MgZnIn [P-62m, #189]; DFT (LDA); enthalpy of formation: -0.07 eV/atom
Au3ZnAl2 [P4/mmm, #123]; DFT-r2SCAN; enthalpy of formation: -0.26 eV/atom